1. ordered ZnSn0.5Ge0.5O3 (space group R3, No. 146), Al on the Zn site (AlZn) (site 2 of 2), 1 out of 8: PBEsol computed widest gap near the Fermi level 1.264 eV, computed gap between filled and empty levels 0.000 eV
2. Mg3Zn3S4Se2 (space group Cm), Sb substituting for Se (next to 2 Mg and 2 Zn), 1 in 6: DD-r2SCANH computed widest gap near the Fermi level 2.045 eV, computed gap between filled and empty levels 2.045 eV, net spin moment of the cell 1 μB, largest spin moment on one atom 0.506 μB
3. Ag2WSe4, Ta on the W site (TaW) in a sheet, 1 out of 4: HSE06 computed widest gap near the Fermi level 1.417 eV, largest spin moment on one atom 0.070 μB
4. CrTe2I (space group C2/m, No. 12), neutral antisite I on the Te sublattice (ITe) (next to 1 Cr and 2 Te), cell size N_atoms = 24: HSE06+D3(BJ) (remark: doubtful: the moment doesn't fit the electron count, so bands are partly filled on this k-mesh) computed widest gap near the Fermi level 0.361 eV, computed gap between filled and empty levels 0.000 eV, net spin moment of the cell 16 μB, largest spin moment on one atom 3.388 μB
5. KNa2Au3As2 (space group R-3m): r2SCAN+rVV10 computed widest gap near the Fermi level 0.251 eV, computed gap between filled and empty levels 0.251 eV
6. Ba4IrO6 (space group R-3c, No. 167), K on the Ba site (KBa) (8-fold site), 1 out of 16: PBEsol computed widest gap near the Fermi level 1.457 eV, computed gap between filled and empty levels 0.000 eV
7. CuBC4N4 (space group P-43m), Sb substituting for Cu, 1 in 4: r²SCAN computed widest gap near the Fermi level 1.641 eV, computed gap between filled and empty levels 1.641 eV
8. tin dioxide (SnO2), isolated sheet: HSE06 computed widest gap near the Fermi level 4.432 eV, computed gap between filled and empty levels 4.432 eV